Calculated properties

Within PBE+D3(BJ), Al<sub>4</sub>AsPSb<sub>2</sub> (#6) (P = 3 GPa) is found to have a calculated VBM–CBM gap of 0.6 eV. the lanthanum yttrium aluminum oxide LaYAl<sub>2</sub>O<sub>6</sub> (#155) was studied in vdW-DF-cx, where its calculated VBM–CBM gap equals 4.5 eV.